- Li8Ge [I4/mmm]: DFT (LDA) electronic DOS in a window of about ±0.2 eV centered on the Fermi energy 0.320 states/eV per atom
- PtIr5Al6 [Cmmm]: PET-OMat-S (machine-learned potential) lowest optical-branch frequency at the BZ center (negative for an imaginary mode) 79.29 cm^-1
- ScTiCu4 [P4/mmm]: PET-OMat-S (machine-learned potential) G_Hill 47.56 GPa, modulus of elasticity (Hill average) 125.6 GPa, elastic stiffness coefficient c11 145.3 GPa, elastic stiffness coefficient c12 120.1 GPa, elastic stiffness coefficient c13 83.03 GPa, elastic stiffness coefficient c33 188.4 GPa
- C18H16S2 [P21/c], pressurized to 1.5 GPa: HSEsol (remark: doubtful) harmonic mean of the directional hole effective masses 2.958 mₑ
- Ta3V2Ni [Cmmm]: DFT (r2SCAN) a-axis length 4.510 angstrom, cell parameter along the b axis 12.82 angstrom, cell parameter along the c axis 3.155 angstrom, mass per unit volume 12.81 g/cm^3, average nearest-neighbor distance 2.649 angstrom
- Ba6InAu [I4/mmm]: r2SCAN+rVV10 volume per atom 48.8 Å^3/atom
- VMo8 [I4/mmm], +2.4% biaxial strain in the (001) plane, other dimensions held: DFT (LDA) electronic DOS in a window of about ±0.2 eV centered on the Fermi energy 0.578 states/eV per atom, strain energy E_s 33.50 meV atom⁻¹, mean in-plane stress (negative in compression) 14.34 GPa
- Y2Mo2O7 pyrochlore, under biaxial strain of +2% in the (001) plane, other dimensions fixed: DFT (PBEsol) total magnetic moment per atom 0.36 μB per atom
- PbFBr [C2/m]: optB88-vdW calculated bandgap energy 3.19 eV
- NiOBr [Pmmn], using the TiOBr cell parameters: PBEsol+DMFT largest long-lived d-shell local moment in the paramagnetic state 0.924 Bohr magnetons, maximum short-time (τ = 0) d-shell moment 1.514 Bohr magnetons, quasiparticle mass renormalization 3.002
- Pt3AgAu [Cm], ordered, space group Cm: DFT (r2SCAN) electronic DOS in a window of about ±0.4 eV centered on the Fermi energy 0.838 states/eV per atom
- CaRuPb2O6 [R-3], +1.5% uniaxial strain along [1-100]: PET-OMat-S (machine-learned potential) strain energy E_s 0.860 meV atom⁻¹, uniaxial stress σ (positive in tension) 1.280 GPa
- Ga2AsSb [Aem2]: hybrid DFT (HSE06) calculated bandgap energy 0.88 eV [measured: GaAs0.5Sb0.5 (alloy, F-43m): band gap = 0.81 eV]
- ZnPbHg6Se8 [Pm]: DFT (r2SCAN) formation enthalpy -0.31 eV/atom
- NbAu7 [Fm-3m]: PET-OMat-S (machine-learned potential) lowest optical-branch frequency at the BZ center (negative for an imaginary mode) 49.55 cm^-1
- TaVSi6C8 [Pm], +1.5% uniaxial strain along [100]: DFT (r2SCAN) total magnetic moment per atom 0.07 μB per atom